DFT results

When Ge on Ga's site in zinc-blende GaSb [F-43m] (charge +1) is calculated with HSE06, the separation between the germanium atom and each of its 4 nearest antimony atoms is 2.66 Å and the Ge–Sb bond-stretching stiffness for each of the 4 Sb atoms closest to Ge is 5.7 eV/Å².